Calculated properties

Calculations on cyclo[CCH(O)CH2CH2CCHCH2CH2]_ad + O_ad → cyclo[CCH(O)CH2CH2CCHCH2CH]_ad + OH_ad on the (0001) surface of Ru with harmonic transition-state theory on RPBE//rev-vdW-DF2 yield a log10 of the forward rate constant in s⁻¹ (200 °C, per site at unit coverages) of -0.6, a log10 of the forward rate constant in s⁻¹ (300 °C, per site at unit coverages) of 1.8, a log10 of the forward rate constant in s⁻¹ (400 °C, per site at unit coverages) of 3.5 and a log10 of the backward rate constant in s⁻¹ (300 °C, per site at unit coverages) of 4.8.
With harmonic transition-state theory on r2SCAN+rVV10//rev-vdW-DF2, we obtain for the surface reaction CH3C(CH2)CH3* + O* ⟶ CH3C(CH2)CH2* + OH* on the Mo(110) slab (remark: the same calculation in rev-vdW-DF2 missed its lab check on barriers) a log10 of the forward rate constant in s⁻¹ (200 °C, per site at unit coverages) of 0.6, a log10 of the forward rate constant in s⁻¹ (300 °C, per site at unit coverages) of 2.8, a log10 of the forward rate constant in s⁻¹ (400 °C, per site at unit coverages) of 4.3 and a log10 of the backward rate constant in s⁻¹ (300 °C, per site at unit coverages) of 4.3.
Calculations on the reaction N2H4* → NH2NH* + H* on Rh(111) precovered with 6.0 Cl per nm² (1.01 nm² cell) with harmonic transition-state theory on optB88-vdW//rev-vdW-DF2 (remark: the same calculation in rev-vdW-DF2 missed its lab check on clean surfaces' barriers) yield a log10 of the forward rate constant in s⁻¹ (200 °C) of 2.1, a log10 of the forward rate constant in s⁻¹ (300 °C) of 4.1, a log10 of the forward rate constant in s⁻¹ (400 °C) of 5.5 and a log10 of the backward rate constant in s⁻¹ (300 °C, per site at unit coverages) of 5.8.